DFT results

Calculations on a substitutional fluorine impurity at the boron site in CrB-type nickel monoboride (substitution level 1/12) with HISS yield a density of states within about 0.4 eV of the Fermi energy of 0.207 states/eV per atom.

Calculations on Al substituting for Ga in Y2GaTe [C2/c] (1 in 10) with HSE yield a density of states within about 0.4 eV of the Fermi energy of 0.463 states/eV per atom.

With GGA-PBEsol, we obtain for a substitutional vanadium impurity at the titanium site (11-fold site) in Si3 Ti2 [#69] (substitution level 1/12) a density of states within about 0.4 eV of the Fermi energy of 0.395 states/eV per atom.

With GGA-PBEsol, we obtain for a neutral As vacancy (site 1 of 3) in La4As3Se [P2/c] (32-atom cell) a density of states within about 0.4 eV of the Fermi energy of 0.407 states/eV per atom.